Computed values

| compound | symmetry | method | result |
|---|---|---|---|
| MgV4O8 | Cm | r²SCAN+U | C$_{11}$ 181 GPa; C$_{12}$ 97.4 GPa; C$_{13}$ 101 GPa; C$_{22}$ 302 GPa; C$_{23}$ 102 GPa; C$_{33}$ 182 GPa |
| C1 N2 O3 Ti6 | #12 | DFT-r2SCAN | C$_{11}$ 458 GPa; C$_{12}$ 136 GPa; C$_{13}$ 145 GPa; C$_{22}$ 442 GPa; C$_{23}$ 171 GPa; C$_{33}$ 429 GPa |
| MnPt6Au | P4/mmm | DFT-r2SCAN | C$_{11}$ 295 GPa; C$_{12}$ 209 GPa; C$_{13}$ 193 GPa; C$_{33}$ 301 GPa; C$_{44}$ 82.8 GPa; C$_{66}$ 99.4 GPa |
| La3 O12 Sr1 Ti4 | #1 | r²SCAN+U | C$_{44}$ 89.2 GPa; C$_{55}$ 74.8 GPa; C$_{66}$ 87.8 GPa; C$_{14}$ -3.5 GPa; C$_{15}$ -7.6 GPa; C$_{16}$ -3.9 GPa |
| Ba1 Mg2 Pt1 | #63 | DFT-r2SCAN | C$_{44}$ 19.6 GPa; C$_{55}$ 29.6 GPa; C$_{66}$ 21.8 GPa |
| Au3 Pt1 Zr2 | #99 | DFT-r2SCAN | C$_{11}$ 212 GPa; C$_{12}$ 165 GPa; C$_{13}$ 122 GPa; C$_{33}$ 315 GPa; C$_{44}$ 66.3 GPa; C$_{66}$ 109 GPa |
| MnFe2 | C2/m | DFT-r2SCAN | C$_{46}$ -5.4 GPa |
| C3 La2 Rh5 | #127 | DFT-r2SCAN | C$_{11}$ 317 GPa; C$_{12}$ 158 GPa; C$_{13}$ 95.0 GPa; C$_{33}$ 227 GPa; C$_{44}$ 39.6 GPa; C$_{66}$ 70.6 GPa |